Computed values

With evGW@r2SCAN, we obtain for CaPb3Ga4O10 (P1) a computed minimum direct energy gap of 3.207 eV.

With DFT (PBEsol), we obtain for SrNbSbO$_6$ (P312, trigonal) (remark: doubtful: the cell and its end members may not have kept one structure) an excess enthalpy over a mechanical mixture of P$\bar{3}$1m SrSb$_2$O$_6$ and P$\bar{3}$1m SrNb$_2$O$_6$ of 44.69 meV/atom.

Calculations on SnTiSiGeO7 (P1) with hybrid DFT (HSE06) yield a computed VBM–CBM gap of 2.74 eV.

With DFT (PBEsol), we obtain for the Nb-V-Mo compound NbVMo$_2$ (P4/mmm, tetragonal) a volume per atom of 15.2 Å3/atom.